{"formula": "adsorbed CH2CH2OH on Ru(0001) with preadsorbed CH2CHCHCH2 at 2.0 per nm²", "case": "1.02 nm² cell", "xc": "r2SCAN+rVV10//rev-vdW-DF2", "remark": "the same calculation in rev-vdW-DF2 missed its lab check on clean surfaces", "formation energy E_f with respect to gaseous CH4, H2O and H2 [eV]": 1.51, "change in adsorbate binding energy from the clean surface (positive = weakened, negative = strengthened) [eV]": 0.34}
{"formula": "OH adsorbed on Ir(211) precovered with 1.6 acac per nm²", "case": "1.82 nm² cell, acac: acetylacetonate", "xc": "optB88-vdW//rev-vdW-DF2", "remark": "the same calculation in rev-vdW-DF2 missed its lab check on clean surfaces; the layer has a lower arrangement that the search missed; the search may have missed a lower arrangement of the layer", "formation energy w.r.t. H2O(g) + H2(g) [eV]": -0.63}
{"formula": "B on Si's site near the interface of SiO2 on the polar faces of 4H-SiC", "case": "1.5 Å into the amorphous SiO2 from interface 2, the C face, (000-1), of 4H-SiC against SiO2, at a site bonded to 1 C + 3 O, Fermi level at the VBM of 4H-SiC, against α-rhombohedral B and Si", "xc": "hybrid DFT (HSE06)", "remark": "one site in one model; not checked against measurements", "ΔHf (q = +1) [eV]": 2.02, "ΔHf (q = 0) [eV]": 2.29, "ΔHf (q = -1) [eV]": 3.41}